Within r2SCAN with spin–orbit coupling, Lu2Te4O11 in C2/c is found to have a spin-splitting energy ΔE (VB) of 0.00 meV, a linear spin-splitting coefficient for holes of 0.00 eV Å, a spin splitting of the conduction band of 0.00 meV and a SOC-induced spin-splitting parameter α (conduction band) of 0.00 eV Å.
Within r²SCAN, Y3Ag3Al8 in Immm is found to have an interband contribution to ε2 at 0.5 eV of 49, an interband contribution to ε2 at 0.75 eV of 45, an interband contribution to ε2 at 1 eV of 45, an interband contribution to ε2 at 1.25 eV of 41, an interband contribution to ε2 at 1.5 eV of 32 and an interband contribution to ε2 at 2 eV of 27.
rhombohedral Gd-Co-Zn compound Gd2Co3Zn14 in No. 166 was studied in r²SCAN, where its max. atomic-sphere spin moment ms equals 7.15 μB.
rhombohedral Cd2GaSbO6 in No. 146 was studied in r²SCAN, where its energy offset between the first and second valence bands equals 0.00 eV.
monoclinic La4CSe3 in No. 13 was studied in HSE06, where its calculated VBM–CBM gap equals 0.00 eV.
Within r²SCAN, tetragonal W-Rh compound W2Rh in No. 139 is found to have a plasma frequency of 5.94 eV, an RMS Fermi velocity of 7.72 ×10⁵ m/s, a figure of merit ρ0λ of 11.1 ×10⁻¹⁶ Ω m², a minimum plasma energy ħω_p of 5.45 eV, a max. plasma freq. of 6.17 eV and a ρ0λ along the best axis of 10.2 ×10⁻¹⁶ Ω m².
monoclinic La6Bi3As2Te in No. 12 was studied in r2SCAN+rVV10, where its Vzz(As) equals -1.01 ×10²¹ V/m², its asymmetry parameter η of the As EFG tensor equals 0.23, its unsigned quadrupole coupling constant (QCC) of As equals 7.58 MHz, its highest-frequency As NQR line equals 3.82 MHz, its Vzz(Te) equals -2.43 ×10²¹ V/m² and its asymmetry parameter η of the Te EFG tensor equals 0.29.
monoclinic Na2CeScSe4 (sodium cerium scandium selenide) in No. 10 was studied in r2SCAN+rVV10, where its avg. Bader vol. (Na) equals 9.6 Å3, its avg. Bader vol. (Ce) equals 20.5 Å3, its avg. Bader vol. (Sc) equals 11.2 Å3 and its avg. Bader vol. (Se) equals 37.4 Å3.